Computed values

Calculations on MoCo5 in Cmmm (on the lattice of MoPd5) with PBEsol (remark: doubtful; without LO-TO splitting) yield a highest Γ-point phonon frequency of 111 cm^-1.

Calculations on ordered Hf0.5Ti1.5N in Imma with HSE06 yield a min. optical phonon freq. at Γ (imag. as negative) of 53.37 cm^-1.

With HSE06, we obtain for TlSnCl3 in R-3 a theoretical Eg^dir of 4.180 eV.

Calculations on Mo3SnS5Te3 in P3m1 with HSE06+D3(BJ) yield a theoretical band gap Eg of 0.00 eV.

With r2SCAN, we obtain for Rh2NbMg in P4/mmm a mean density of states in a window of roughly ±0.2 eV centred on EF of 0.869 states/eV per atom, an average band velocity magnitude at EF of 3.596 10⁵ m/s, a shear modulus (VRH average) of 42.35 GPa, an E_Hill of 115.4 GPa, an elastic stiffness coefficient c11 of 164.7 GPa and an elastic stiffness coefficient c12 of 121.6 GPa.

Calculations on Al2Mn in P4/mmm with r2SCAN+SOC yield a magnetic moment per atom of 0.63 μ_B/atom.

Calculations on Ag2TeCl6 in R-3 with r2SCAN+D3(BJ) yield a unit cell dimension a of 6.774 Å, a unit-cell parameter c of 17.13 Å, a ρ of 4.069 g/cc and a nearest-neighbor distance averaged over all atoms of 2.587 Å.

Calculations on NbTaHfC3 in P-3m1 with PBEsol yield a cell volume per atom of 11.4 Å3/atom.

With TPSS, we obtain for Zn2SeTe in Pmn21 a mh* (harmonic average over directions) of 0.428 mₑ.

With PBEsol, we obtain for AuRbO2 in Cmcm a maximum zone-centre vibrational frequency of the computational cell of 600.8 cm^-1.

Calculations on Zn4CdSe4Te in Imm2 with r2SCAN yield a cell volume per atom of 25.0 Å3/atom.

With rev-vdW-DF2, we obtain for SnGeO2 in P21 an alloy formation enthalpy from the P213 parent compounds SnO and GeO of -7.158 meV per atom.

Calculations on YKSSe in R3m with r2SCAN yield a formation enthalpy of -2.13 eV atom⁻¹.

With PBEsol, we obtain for Y2Sb in P4/nmm a formation enthalpy of -0.89 eV atom⁻¹.

With HSE06, we obtain for AuTi3 in P4/mmm ((001) biaxial strain, ε∥ = +2%, ε⊥ = 0) a min. optical phonon freq. at Γ (imag. as negative) of 93.86 cm^-1.

Calculations on Al2Si in P4/nmm with vdW-DF2 yield a cell volume per atom of 18.1 Å3/atom.